- Ba6RhPd (C2/m): r2SCAN+rVV10 second-order elastic constant C$_{44}$ 6.1 GPa, second-order elastic constant C$_{55}$ 11.4 GPa, second-order elastic constant C$_{66}$ 6.8 GPa, second-order elastic constant C$_{15}$ -1.9 GPa, second-order elastic constant C$_{25}$ 0.0 GPa, second-order elastic constant C$_{35}$ -0.6 GPa
- RbCaFe2Br8 (P-1): r2SCAN+U+rVV10 per-atom electron population of the occupied Rb(4p) states 6.0, occupied Rb 4p band centre relative to the VBM -10.19 eV, per-atom electron population of the occupied Fe(3d) states 6.1, occupied Fe 3d band centre relative to the VBM -5.09 eV, per-atom electron population of the occupied Br(4p) states 5.6, occupied Br 4p band centre relative to the VBM -2.38 eV